Computed values

antipolar Pbca Hf0.5Zr0.5O2 (211) slab in vacuum (5 cation layers), hkl relative to a 10.0 Å × 5.2 Å × 5.1 Å cell, alternating Hf and Zr cation planes, unpassivated | r2SCAN on r2SCAN+rVV10 geometries (remark: not checked against measurements) | surface energy (mean of both faces) 1.31 J/m2 | energy relative to the bulk monoclinic (P21/c) phase 408.8 meV per cation | energy of the crystal that it was cut from relative to the bulk monoclinic (P21/c) phase 40.9 meV per cation | magnitude of the difference between its faces' vacuum levels 0.05 eV
free-standing α-Al2O3(0001) thin film (corundum, R-3c, 8 cation layers), top and bottom surfaces each with 1 additional O bonded as peroxide per 20 Å² in-plane cell, indices in the 4.8 × 4.8 × 13.0 Å basis | LDA on r2SCAN+rVV10 geometries (remark: not checked against measurements) | surface energy (mean of both faces, relative to the crystal and free O2 at 0 K) 2.48 J/m2 | energy relative to the bulk α (corundum, R-3c) phase and free O2 at 0 K 377.2 meV per cation | energy change from the bare film (per O added as a peroxide, taking up O2, negative if favorable) 0.547 eV | magnitude of the difference between its faces' vacuum levels 0.00 eV
free-standing (010) slab of nonpolar orthorhombic (Pbcn) HfO2 with 2 cation layers, Miller indices referred to a 4.9 × 5.7 × 5.2 Å cell, clean surface | r2SCAN+rVV10 (remark: not checked against measurements) | surface energy (mean of both faces) 1.68 J/m2 | energy relative to the bulk monoclinic (P21/c) phase 1453.2 meV per cation | energy of the crystal that it was cut from relative to the bulk monoclinic (P21/c) phase 120.4 meV per cation | magnitude of the difference between its faces' vacuum levels 0.00 eV
orthorhombic nickel monosilicide (NiSi) (space group Pnma, no. 62), (101) face, outer planes as cut: Si/Ni/Ni/Ni2 at depths of 0.0/0.1/0.2/1.6 Å, axes: 5.2 × 3.4 × 5.6 Å | RPBE//rev-vdW-DF2 (remark: not checked against measurements) | surface energy (at mid-range chemical potentials) 1.94 J/m2
a free-standing (011) film of 8 cation layers cut from polar orthorhombic (Pca21) ZrO2, polar axis c, with 2 H2O taken up on each face and 1 × (H⁺ taken off on the positive face and H⁺ added on the negative face) per 38 Å² cell | PBEsol on r2SCAN+rVV10 geometries (remark: not checked against measurements) | surface energy (mean of both faces, relative to the crystal and free H2O at 0 K) 0.21 J/m2 | energy relative to the bulk monoclinic (P21/c) phase and free H2O at 0 K 113.8 meV per cation | energy of the crystal that it was cut from relative to the bulk monoclinic (P21/c) phase 52.3 meV per cation
tetragonal pentamolybdenum trisilicide (Mo5Si3) (space group I4/mcm, no. 140), (101) face, outer planes as cut: Mo/MoSi/Mo/Si at depths of 0.0/0.1/0.2/0.5 Å, axes: 9.7 × 9.7 × 4.9 Å | RPBE//rev-vdW-DF2 (remark: not checked against measurements) | surface energy (at mid-range chemical potentials) 2.62 J/m2
TiN (space group Fm-3m), (9 -1 1) surface, unreconstructed, vicinal to (100), lowest-energy edge termination in PBEsol at midway chemical potentials, whose least coordinated atom is N with 3 neighbours, with 0.5 more N atoms per period than the crystal and its terraces would have | GGA-PBEsol (remark: not checked against measurements) | surface energy (chemical potentials midway between the pure elements' limits) 1.91 J/m2
cubic elemental tantalum (Ta) (space group Im-3m, no. 229), (750) face, unreconstructed (110) vicinal | RPBE on rescaled PBEsol geometries (remark: not checked against measurements) | surface energy 2.32 J/m2 [lab value: Ta (Im-3m): mean surface energy 2.5 J/m² (at the melting point)]
unsupported ultrathin film of rutile-phase TiO2 (P42/mnm) consisting of 4 cation planes parallel to (110), 2 by 1 cell, each surface having taken up 2 NH3 for every 38 Å² | r2SCAN on r2SCAN+rVV10 geometries (remark: not checked against measurements) | surface energy (mean of both faces, relative to the crystal and free NH3 at 0 K) -0.04 J/m2 | energy change from the bare film (per NH3 taken up, negative if favorable) -0.754 eV
cubic AlMo3 (space group Pm-3n, no. 223), (100) face, outer planes as cut: AlMo2/Mo/AlMo2/Mo at depths of 0.0/1.2/2.5/3.7 Å | r2SCAN+rVV10//rev-vdW-DF2 (remark: not checked against measurements) | surface energy (at mid-range chemical potentials) 3.10 J/m2
cubic wolfram (W) (space group Im-3m, no. 229), (310) face, unreconstructed (110) vicinal | RPBE on rescaled PBEsol geometries (remark: not checked against measurements) | surface energy 3.58 J/m2 [lab value: W (Im-3m): mean surface energy 2.9 J/m²]
PdAl (space group P213), (201) surface, outer planes as cut: Al/Al/Al/Al at depths of 0.0/0.3/0.7/1.0 Å | optB88-vdW//rev-vdW-DF2 (remark: not checked against measurements) | surface energy (at mid-range chemical potentials) 1.76 J/m2
free-standing rock-salt (Fm-3m) MgO(100) slab with 8 cation layers, 2 by 2 cell, each surface having taken up 5 H2O for every 35 Å² | r2SCAN+rVV10 (remark: this method missed its lab check) | surface energy (mean of both faces, relative to the crystal and free H2O at 0 K) -1.01 J/m2 | energy change from the bare film (per H2O taken up, negative if favorable) -1.005 eV
a free-standing (110) film of 6 cation layers cut from rutile (P42/mnm) GeO2, bare | r2SCAN+rVV10 (remark: not checked against measurements) | surface energy (mean of both faces) 1.45 J/m2 | energy relative to the bulk rutile (P42/mnm) phase 270.5 meV per cation | magnitude of the difference between its faces' vacuum levels 0.00 eV
orthorhombic Rh2Si (space group Pnma, no. 62), (012) face, outer planes as cut: Rh/Rh/Si/Si at depths of 0.0/0.1/0.3/0.5 Å, axes: 5.5 × 3.9 × 7.4 Å | rev-vdW-DF2 (remark: not checked against measurements) | surface energy 2.37 J/m2
cubic nickel monoaluminide (NiAl) (space group Pm-3m, no. 221), (301) face, Al-terminated (100) vicinal, no reconstruction, lowest-energy step termination at mid-range μ in PBEsol, lowest CN = 8 (Al), Al step excess of −0.5 atoms per period over bulk and terrace contributions | r2SCAN+rVV10 on rescaled PBEsol geometries (remark: not checked against measurements) | surface energy (chemical potentials midway between the pure elements' limits) 2.29 J/m2
free-standing (11-20) film of 4 cation layers cut from hexagonal (P-3m1) La2O3, Miller indices referred to a 3.9 × 3.9 × 6.1 Å cell, clean surface | r2SCAN on r2SCAN+rVV10 geometries (remark: not checked against measurements) | surface energy (mean of both faces) 1.11 J/m2 | energy relative to the bulk hexagonal (P-3m1) phase 714.0 meV per cation | magnitude of the difference between its faces' vacuum levels 0.00 eV
RuSi (space group Pm-3m), (210) surface, outer planes as cut: Ru/Si/Ru/Si at depths of 0.0/0.7/1.3/2.0 Å | optB88-vdW//rev-vdW-DF2 (remark: not checked against measurements) | surface energy (at mid-range chemical potentials) 2.24 J/m2
7-cation-layer free-standing (001) slab of α-PbO2-structured SnO2 (Pbcn), Miller indices referred to a 4.7 × 5.7 × 5.2 Å cell, clean surface | one-shot HSE06 on r2SCAN+rVV10 orbitals and geometries (remark: not checked against measurements) | surface energy (mean of both faces) 1.61 J/m2 | energy relative to the bulk rutile (P42/mnm) phase 449.4 meV per cation | energy of the crystal that it was cut from relative to the bulk rutile (P42/mnm) phase 59.5 meV per cation
cubic molybdenum (Mo) (space group Im-3m, no. 229), (734) face, unreconstructed (211) vicinal | GGA-PBEsol (remark: not checked against measurements) | surface energy 3.34 J/m2 [lab value: Mo (bcc, Im-3m): mean surface energy 2.2 J/m²]
cubic copper (Cu) (space group Fm-3m, no. 225), (354) face, unreconstructed (111) vicinal | RPBE on rescaled PBEsol geometries (remark: not checked against measurements) | surface energy 1.23 J/m2 [lab value: Cu (fcc, Fm-3m): mean surface energy 1.75 J/m²]
orthorhombic rhodium monosilicide (RhSi) (space group Pnma, no. 62), (001) face, outer planes as cut: Rh/Si/Si/Rh at depths of 0.0/0.9/1.7/2.6 Å, axes: 5.6 × 3.1 × 6.4 Å | rev-vdW-DF2 (remark: not checked against measurements) | surface energy 2.72 J/m2
tetragonal vanadium trialuminide (VAl3) (space group I4/mmm, no. 139), (211) face, outer planes as cut: Al/Al/Al/V at depths of 0.0/0.4/0.8/1.2 Å, axes: 3.8 × 3.8 × 8.3 Å | r2SCAN+rVV10//rev-vdW-DF2 (remark: not checked against measurements) | surface energy (at mid-range chemical potentials) 2.01 J/m2
ZrAl3 (space group I4/mmm), (103) surface, outer planes as cut: Zr/Al/Al/Al at depths of 0.0/0.4/0.8/1.2 Å, axes: 4.0 × 4.0 × 17.3 Å | RPBE//rev-vdW-DF2 (remark: not checked against measurements) | surface energy (at mid-range chemical potentials) 1.71 J/m2